RPBE//r2SCAN+rVV10 gives the etch step (*O)SiCl3 + HCl(g) → *OH + SiCl4(g) (HCl breaking the last Si-O back bond; once the site has reacted with 2 HCl) on a-SiO2 with 4.1 surface OH sites per nm² (Si center, neighbors before reaction O (1.61 Å), Cl (2.01 Å), Cl (2.03 Å) and Cl (2.04 Å), scission of the 1.61 Å bond, 1.45 nm² cell) (remark: not checked against measurements; one patch of a glass that a learned potential made; one site of one small amorphous model; the surface is metastable, as it has a lower form) a ΔE_ads prior to reaction (< 0 when bound) of 0.15 eV and an energy of the separated products relative to the separated reactants of -0.12 eV.
PBEsol predicts that anatase TiO2 with 1 Er for Ti and 1 F for O in 16 formula units (lowest arrangement found, stress-free, space group Pm, the ideal anatase cell's axes a ≤ b, single domain at 0 K and fixed strain) (remark: the same calculation in r2SCAN+rVV10 missed its lab check; functionals disagree on whether it's polar; seems to include a switch that may be irreversible; the cell is polar, so this may be a frozen ferroelectric's response) has a secant permittivity along b between ±1 MV/cm of 93.7, an induced polarisation along the b axis at 1 MV/cm, in the stiffer sense of 5.81 μC cm⁻², a b-axis energy storage density (ESD) at 1 MV/cm in the stiffer sense of 2.84 J/cm³, a b-axis polarisation at 1 MV/cm relative to zero field (softer sense) of 10.61 μC cm⁻² and a Wst (1 MV/cm, E ∥ b, softer sense) of 3.05 J/cm³.
PBEsol on HSE06 geometries gives Ir_Si in beta-N4Si3 (space group P6_3/m) (charge 0, spin 1/2, about Cs symmetry, nucleus: Si with 4 N at 1.69 to 1.74 Å, 3.13 Å from the atom with the most spin, mean of 2 alike) an atomic spin population (Voronoi partitioning) of 0.013 electrons.
PBE0-D3(BJ)//ωB97X-D3(BJ) predicts that the product complex of the gas-phase ligand exchange VOCl3 + Al(N(CH3)2)3 → VO(N(CH3)2)Cl2 + Al(N(CH3)2)2Cl (total electron spin 0) (remark: not checked against measurements) has a 298 K enthalpy referenced to the isolated reactants of -221.6 kJ/mol.
LDA predicts that C-substituted m-phase HfO2 (P21/c) with an anion-site C fraction of 3.12% and a compensating O-vacancy fraction of 3.12% (σ = 0, Hf32C2O60 supercell) has a mean static relative permittivity at constant strain of 17.3, a lowest principal static κ at fixed strain of 15.0, an intermediate principal low-frequency dielectric constant at constant strain, ionic plus electronic of 18.2 and a largest eigenvalue of the static dielectric tensor at fixed strain of 18.8.
HSE06-D3//r2SCAN+rVV10 predicts that CHF3 on GaN(0001) with 75% of top Ga sites capped by OH and 25% by H2O (undissociated, 0.95 molecules/nm²) (remark: not checked against measurements; the slab has an unscreened polarization field; the surface is metastable, as it has a lower form) has an electronic adsorption energy ΔE_ads, exothermic negative of -0.28 eV.
r²SCAN gives Pd_i in N2TaTi (space group I4_1/amd) (atomically ordered alloy) (remark: not checked against measurements) a solution energy of Pd relative to bulk Pd of 8.55 eV.
DD-r2SCAN gives Al_i in w-AlN (spin-polarized, total moment 1 μB at charge state +2 and 0 μB at charge state +1) (remark: one charge is never the lowest (negative U)) an offset ΔQ of the potential energy curve minima for charge states +2 and +1 of 3.76 amu^½ Å and a max. atomic displacement, +2/+1 of 0.48 Å.
r²SCAN gives magnesium-doped wurtzite BeO (16.7% of cation sites) (zero external stress, single Be40Mg8O48 SQS cell, concerted ferroelectric switching via layered hexagonal geometry) (remark: the same calculation in r2SCAN+rVV10 missed its lab check; real films switch at far lower fields) an intrinsic switching field from the maximum slope of the energy path, forward of 42.2 MV/cm and an intrinsic coercive field for backward switching, from the steepest slope of the energy path of 42.9 MV/cm.
r²SCAN predicts that As at the Σ7 (321)[-111] symmetric tilt grain boundary in bcc Mo (one solute atom per 0.93 nm²) (remark: not checked against measurements) has a free-surface segregation energy, ΔE_seg^FS, relative to substitutional solute in bulk Mo, for the lowest-energy site on either fracture surface (negative = segregation favored) of -3.04 eV.
HSE06 gives an O vacancy near the HfO2/Ga-terminated GaAs(001) interface (1.1 Å into the amorphous HfO2 from interface 2, the lower cation-terminated (001) face of GaAs against HfO2, at a site bonded to 1 Ga + 2 Hf) (remark: one site in one model; one charge is only metastable; includes a wider rearrangement of the stack; the defect moves or rebonds away from this site; not converged with the cell's size; a lower structure may be missing; this method missed its lab check) a thermodynamic transition level ε(+2/0) relative to the valence band maximum of amorphous HfO2 of 4.19 eV and an energy from the +2/0 transition level up to the amorphous HfO2 CBM of 1.37 eV.
r2SCAN on r2SCAN+rVV10 geometries gives a surface Hf atom (bonded to 5 O, and to F and Xe of the adsorbate; 1.0 Å below the adsorbate-free surface's top heavy atom) beside reacted XeF2 (split into Xe (on Hf) and 2 × F (on Hf)) on clean monoclinic HfO2(001) slab (θ = 0.95 nm⁻²) (remark: the surface is metastable, as it has a lower form; other products may be lower) a Hf Bader charge (ground state) of 2.62 e and a Bader charge of Hf with the core hole (hole charge included) of 2.77 e.
transition-state theory on RPBE with r2SCAN+rVV10's prefactor predicts that a single Pd atom adsorbed on TiN(111) with a monolayer of NH in the positions the next N layer would occupy (remark: the same calculation in r2SCAN+rVV10 missed its lab check on barriers; an idealized termination) has a k_hop per path along the easiest direction (T = 25 °C) of 2.7e+08 s⁻¹, a k_hop per path along the easiest direction (T = 100 °C) of 1.4e+09 s⁻¹, a k_hop per path along the easiest direction (T = 250 °C) of 8.4e+09 s⁻¹ and a k_hop per path along the easiest direction (T = 400 °C) of 2.3e+10 s⁻¹.
HSE06 ΔSCF gives a Si atom (bonded to 3 O at 1.60 to 1.65 Å and 1 Si at 2.39 Å; 1.3 Å from the defect's centre; 6.2 Å into the amorphous HfSiO4 from the interface) at an O vacancy (charge 0; 5.7 Å into the amorphous HfSiO4 from the interface) in a stack of (001)Si/HfSiO4 structure (remark: atoms' shifts narrowly missed their lab check; one small model of the interface; the frozen core made Si's shifts 12% too large in test molecules; includes this model's interface dipole) a Si 2p core-level shift relative to the mean binding energy inside defect-free Si of 2.52 eV.
RPBE predicts that diffusion of the pair of substitutional Si and a vacancy on Ta sites along the (11-22) twin boundary in WC-type TaN (remark: not checked against measurements; not relaxed in its magnetic state) has a lowest activation energy for migration along the boundary minus that in the bulk of -0.86 eV and a migration barrier in the easiest direction minus the bulk's, plus the segregation energy of -4.17 eV.
r2SCAN ΔSCF on r2SCAN+rVV10 geometries gives an N atom (in C3H9NOZr; bonded to 2 C and Zr) of the adsorbed product of the step (O)2Zr(NEtMe)2* + H2O → (O)2Zr(NEtMe)(OH)* + HNEtMe (earlier: Zr(NEtMe)4 binds at O-H and loses NEtMe as HNEtMe, then the grafted group loses NEtMe as HNEtMe to another O-H) on hydroxylated monoclinic ZrO2(-111), with 4.5 bridging OH per nm² (coverage 0.75 per nm²) (remark: its lab check passed, but had no case like this; the product may have lower forms) a binding energy Eb of the nitrogen 1s level with respect to the vacuum level of the surface without adsorbates (calibrated to one measured line) of 402.20 eV.